First-principles data

crystal & symmetry & case & functional & result \\
\hline
Ga3Bi3TeSe5 & Cm & - & MACE-MPA-0 (machine-learned potential) & formation enthalpy -0.31 eV/atom \\
LuScV$_{2}$O$_{8}$ & I$\bar{4}$m2 & - & WC & m$_{h}$* (harmonic average over directions) 5.001 m_0; max. Γ phonon freq. (computed cell) 929.2 cm^-1 \\
CaTl$_{2}$I$_{4}$ & C2/m & at a pressure of 2 GPa & r2SCAN & theoretical minimum direct energy gap 3.339 eV \\
SiSn & P63mc & - & r2SCANh & theoretical minimum direct energy gap 1.126 eV \\